{"compound": "Tl2BiP2S7", "space_group": "C2/c", "method": "r2SCAN+rVV10", "mean Bader effective charge Q_B of Tl [e]": 0.69, "mean Bader effective charge Q_B of Bi [e]": 1.45, "mean Bader effective charge Q_B of P [e]": 1.50, "mean Bader effective charge Q_B of S [e]": -0.83}